formula & symmetry & functional & volume [Å³/atom] \\
\hline
SnGe9 & Imm2 & r²SCAN & 24 \\